According to optB88-vdW, a neutral In vacancy (next to 3 As and 1 S) in In5As3S3 (Pm) (33-atom supercell) (remark: doubtful: the moment doesn't fit the electron count, so bands are partly filled on this k-mesh) has a net spin magnetisation per cell of 0.670 Bohr magnetons and a highest spin moment of any atom of 0.083 Bohr magnetons.
According to DD-RSH-CAM, O substituting for Br in hexagonal LaBr3 (P63/m) (8.33% O) has a net spin magnetisation per cell of 1 Bohr magnetons and a highest spin moment of any atom of 0.613 Bohr magnetons.
At the HSE06 level, Mn substituting for Fe (4-fold site) in UFe2P2 (P4/nmm) (25% Mn) (remark: doubtful: a missing or small moment may come from starting with too little spin, or none) shows a net spin magnetisation per cell of 0.001 Bohr magnetons and a highest spin moment of any atom of 0.012 Bohr magnetons.
At the LDA level, a neutral Mg vacancy in MgZn2S3 (I-4m2) (30-atom supercell) (remark: doubtful: the moment doesn't fit the electron count, so bands are partly filled on this k-mesh) shows a net spin magnetisation per cell of 1.778 Bohr magnetons and a highest spin moment of any atom of 0.175 Bohr magnetons.